First-principles data

c-Si, (Na_i + Ga_Si) complex, lowest-energy structure taken separately for each charge | hybrid DFT (HSE06) | P_min (q = 0), lowest principal value of the elastic dipole tensor P_ij (P > 0 for expansion): 10.3 eV | intermediate principal elastic dipole component, charge 0 (sign convention: positive = expansive): 10.3 eV | maximum eigenvalue of the elastic dipole tensor P_ij for q = 0 (positive = expansive): 10.9 eV
4H-SiC (P63mc), P on Si's site next to interstitial O, in its lowest form at each charge | DFT (r2SCAN) (remark: not checked against measurements) | minimum principal component of the elastic dipole tensor, charge state +1, Fermi level at the valence band maximum (positive for expansion): 0.8 eV | intermediate principal component of the defect elastic dipole in charge state +1, Fermi energy at the valence-band maximum, positive for a defect that expands the host: 6.1 eV | highest principal component of the elastic dipole tensor, P_max (charge state +1, Fermi level at the valence band maximum, positive for expansion of the host): 24.4 eV
HfO2 (Pca21), interstitial Au, in the lowest form on its migration path | hybrid DFT (HSE06) (remark: a rival form or path lies close; not checked against measurements) | minimum principal component of the elastic dipole tensor, charge state +3, Fermi level at the valence band maximum (positive for expansion): 24.6 eV | intermediate principal component of the defect elastic dipole in charge state +3, Fermi energy at the valence-band maximum, positive for a defect that expands the host: 26.9 eV | highest principal component of the elastic dipole tensor, P_max (charge state +3, Fermi level at the valence band maximum, positive for expansion of the host): 49.9 eV
wurtzite AlN (P63mc), C on N's site next to O on N's site, in its lowest form at each charge | DFT (r2SCAN) (remark: not checked against measurements) | minimum principal component of the elastic dipole tensor, charge state +1, Fermi level at the valence band maximum (positive for expansion): 1.6 eV | intermediate principal component of the defect elastic dipole in charge state +1, Fermi energy at the valence-band maximum, positive for a defect that expands the host: 3.1 eV | highest principal component of the elastic dipole tensor, P_max (charge state +1, Fermi level at the valence band maximum, positive for expansion of the host): 7.0 eV